DFT results

DD-PBE0 on HSE06 geometries run on diamond cubic Si (space group Fd-3m), Au on Si's site next to interstitial Mn, charge 0, spin 2, about Cs symmetry, nucleus: Si with 4 Si at 2.32 to 2.36 Å, 4.83 Å from the atom with the most spin (remark: sensitive to the k-mesh) finished: N↑ − N↓ in the atom's Voronoi cell = 0.044 electrons
HSE06 hybrid DFT run on monoclinic zirconium dioxide, Ag incorporated on the Zr sublattice (Ag_Zr), charge -2, spin 1/2, about C1 symmetry, nucleus: Zr with 7 O at 1.99 to 2.28 Å, 3.71 Å from the atom with the most spin finished: N↑ − N↓ in the atom's Voronoi cell = 0.004 electrons, s contribution to the site's PAW-sphere spin magnetisation = 0.001 electrons, l = 1 component of the spin population in the atom's PAW sphere = 0.001 electrons, d-projected spin magnetization within the atom's PAW sphere = 0.003 electrons
HSE06 hybrid DFT run on wurtzite gallium(III) nitride, Os incorporated on the Ga sublattice (Os_Ga), charge +3, spin 1, about C3v symmetry, nucleus: Ga with 4 N at 1.94 to 1.96 Å, 4.55 Å from the atom with the most spin, mean of 3 alike finished: N↑ − N↓ in the atom's Voronoi cell = 0.001 electrons
r2SCAN on HSE06 geometries run on C (space group Fd-3m), N on C's site next to N on C's site, charge +1, spin 1/2, about D3d symmetry, nucleus: C with 1 N at 1.48 Å and 3 C at 1.53 to 1.55 Å, 1.48 Å from the atom with the most spin, mean of 6 alike finished: N↑ − N↓ in the atom's Voronoi cell = -0.006 electrons
PBEsol on HSE06 geometries run on bixbyite yttria, pair made of an O interstitial and Al incorporated on the Y sublattice (O_i–Al_Y), charge +1, spin 1/2, on the Y site with 6 O at a mean 2.28 Å, about C1 symmetry, nucleus: Y with 7 O at 2.23 to 2.51 Å, 2.25 Å from the atom with the most spin (remark: this charge is never the stable one) finished: N↑ − N↓ in the atom's Voronoi cell = -0.009 electrons
DD-PBE0 on HSE06 geometries run on bixbyite indium(III) oxide, Ag incorporated on the In sublattice (Ag_In), charge +1, spin 1/2, on the In site with 6 O at a mean 2.18 Å, about Ci symmetry, nucleus: In with 6 O at 2.13 to 2.22 Å, 3.87 Å from the atom with the most spin, mean of 2 alike finished: N↑ − N↓ in the atom's Voronoi cell = 0.000 electrons
HSE06 hybrid DFT run on wurtzite aluminum nitride, pair made of a missing N atom and Li incorporated on the Al sublattice (V_N–Li_Al), charge -2, spin 1/2, about Cs symmetry, nucleus: Al with 3 N at 1.92 to 1.96 Å, 2.99 Å from the atom with the most spin, mean of 2 alike finished: N↑ − N↓ in the atom's Voronoi cell = 0.154 electrons, s contribution to the site's PAW-sphere spin magnetisation = 0.009 electrons, l = 1 component of the spin population in the atom's PAW sphere = 0.026 electrons, d-projected spin magnetization within the atom's PAW sphere = 0.015 electrons
r2SCAN on HSE06 geometries run on 4H-silicon carbide, pair made of Mg incorporated on the Si sublattice and Mg incorporated on the Si sublattice (Mg_Si–Mg_Si), 4H polytype, charge 0, spin 2, on the hexagonal site of Si and the quasi-cubic site of Si, about C1 symmetry, nucleus: C with 3 Si at 1.84 to 1.86 Å and 1 Mg at 2.15 Å, 3.47 Å from the atom with the most spin, mean of 3 alike (remark: a state with opposed spins is lower; the ground state is unsure) finished: N↑ − N↓ in the atom's Voronoi cell = 0.457 electrons
HSE06 hybrid DFT run on zinc-blende SiGe (space group F-43m), Co on Si's site, an ordered alloy, charge -1, spin 1, about Cs symmetry, nucleus: Si with 4 Ge at 2.41 to 2.42 Å, 3.85 Å from the atom with the most spin, mean of 2 alike finished: N↑ − N↓ in the atom's Voronoi cell = -0.021 electrons, s contribution to the site's PAW-sphere spin magnetisation = -0.001 electrons, l = 1 component of the spin population in the atom's PAW sphere = -0.011 electrons
DD-PBE0 on HSE06 geometries run on hafnon (hafnium orthosilicate), pair made of a H interstitial and a Si antisite on the Hf site (H_i–Si_Hf), charge +2, spin 1/2, about C1 symmetry, nucleus: Si with 5 O at 1.68 to 1.92 Å and 1 Si at 2.51 Å, part of the defect, 3.18 Å from the atom with the most spin finished: N↑ − N↓ in the atom's Voronoi cell = -0.002 electrons
DD-PBE0 on HSE06 geometries run on ZrSiO4 (space group I41/amd), N on O's site, charge +2, spin 1/2, about C1 symmetry, nucleus: Si with 3 O at 1.59 to 1.60 Å and 1 N at 1.83 Å, 1.83 Å from the atom with the most spin (remark: a lower, rearranged state exists) finished: N↑ − N↓ in the atom's Voronoi cell = 0.000 electrons
r2SCAN on HSE06 geometries run on zinc-blende gallium(III) arsenide, pair made of a Ga antisite on the As site and a Ga antisite on the As site (Ga_As–Ga_As), charge +1, spin 1/2, about Cs symmetry, nucleus: Ga with 4 As at 2.44 to 2.45 Å, 5.72 Å from the atom with the most spin, mean of 2 alike (remark: the ground state is unsure) finished: N↑ − N↓ in the atom's Voronoi cell = 0.021 electrons
PBEsol on HSE06 geometries run on monoclinic hafnia, pair made of Ti incorporated on the Hf sublattice and N incorporated on the O sublattice (Ti_Hf–N_O), charge +2, spin 1/2, on the O site with 3 Hf at a mean 2.08 Å, about C1 symmetry, nucleus: Hf with 6 O at 2.04 to 2.23 Å and 1 N at 2.34 Å, 2.34 Å from the atom with the most spin finished: N↑ − N↓ in the atom's Voronoi cell = -0.002 electrons
r2SCAN on HSE06 geometries run on zinc-blende GaP (space group F-43m), Cd on Ga's site next to interstitial H, charge -1, spin 1/2, about C3v symmetry, nucleus: P with 1 H at 1.51 Å, 3 Ga at 2.35 to 2.36 Å and 1 Cd at 2.68 Å, 1.51 Å from the atom with the most spin (remark: this charge is never the stable one) finished: N↑ − N↓ in the atom's Voronoi cell = 0.117 electrons
PBEsol on HSE06 geometries run on HfZrO4 (space group Pc), W on Hf's site next to interstitial H, polar orthorhombic phase, Hf and Zr in alternate (001) planes, charge +1, spin 1, about C1 symmetry, nucleus: W with 7 O at 2.03 to 2.21 Å and 1 H at 2.41 Å, part of the defect and with the most spin finished: N↑ − N↓ in the atom's Voronoi cell = 1.389 electrons
r2SCAN on HSE06 geometries run on rutile germania, Au incorporated on the Ge sublattice (Au_Ge), charge 0, spin 1/2, about C2h symmetry, nucleus: Au with 6 O at 1.96 to 2.10 Å, part of the defect and with the most spin finished: N↑ − N↓ in the atom's Voronoi cell = 0.433 electrons